First-principles data

CaCuO2 (space group Cmcm); HSE (remark: without spin-orbit coupling); density-of-states mass of the holes in HSE06 3.08 mₑ; complexity factor of the holes in HSE06 5.1; hole mass in HSE06, in the lightest direction 0.44 mₑ; hole mass in HSE06, in the heaviest direction 42.31 mₑ; least vertical distance from the holes' band to the next, near its edge, in HSE06 0.03 eV; assured complexity factor of the holes in HSE06 5.1
rhombohedral SnTe; HSE; density-of-states mass of the holes in HSE06 0.18 mₑ; complexity factor of the holes in HSE06 4.2; hole mass in HSE06, in the lightest direction 0.05 mₑ; hole mass in HSE06, in the heaviest direction 0.09 mₑ; least vertical distance from the holes' band to the next, near its edge, in HSE06 1.70 eV; assured complexity factor of the holes in HSE06 3.9
NaLiCa4Sb2O2 (space group P2/m); HSE06 with spin-orbit coupling where it matters, at 300 K; density-of-states mass of the holes in HSE06 0.43 mₑ; density-of-states mass of the electrons in HSE06 0.47 mₑ
PbSrSe$_{2}$ (space group R-3m); HSE; density-of-states mass of the holes in HSE06 0.33 mₑ; density-of-states mass of the electrons in HSE06 0.27 mₑ; complexity factor of the holes in HSE06 0.9; hole mass in HSE06, in the lightest direction 0.35 mₑ; hole mass in HSE06, in the heaviest direction 0.40 mₑ; least vertical distance from the holes' band to the next, near its edge, in HSE06 0.73 eV
TlPbF3 (space group Pm-3m); HSE; density-of-states mass of the holes in HSE06 0.33 mₑ; density-of-states mass of the electrons in HSE06 1.81 mₑ; complexity factor of the holes in HSE06 1.0; hole mass in HSE06, in the lightest direction 0.33 mₑ; hole mass in HSE06, in the heaviest direction 0.33 mₑ; assured complexity factor of the holes in HSE06 1.0
Y$_{2}$Sr$_{2}$NaAsS$_{4}$ (space group C2/m), carriers: holes; HSE06 with spin-orbit coupling where it matters, at 300 K; density-of-states mass of the holes in HSE06 0.93 mₑ
MgTl$_{2}$F$_{4}$ (space group I4/mmm); HSE06 with spin-orbit coupling where it matters, at 300 K; density-of-states mass of the holes in HSE06 6.29 mₑ
GeSi$_{2}$As$_{3}$ (space group Cmc2$_{1}$), carriers: holes; HSE06 with spin-orbit coupling where it matters, at 300 K; density-of-states mass of the holes in HSE06 0.36 mₑ
Mg$_{7}$NaK$_{6}$H$_{8}$F$_{13}$ (space group P4mm); HSE06 with spin-orbit coupling where it matters, at 300 K; density-of-states mass of the holes in HSE06 0.96 mₑ
Al$_{2}$SiSe (space group I-42d); HSE06 with spin-orbit coupling where it matters, at 300 K; density-of-states mass of the holes in HSE06 2.14 mₑ
AgLaBaO$_{2}$ (space group Cmcm), carriers: holes; HSE06 with spin-orbit coupling where it matters, at 300 K; density-of-states mass of the holes in HSE06 0.93 mₑ
WSn$_{2}$MgO$_{6}$ (space group R3); HSE06 with spin-orbit coupling where it matters, at 300 K; density-of-states mass of the holes in HSE06 0.48 mₑ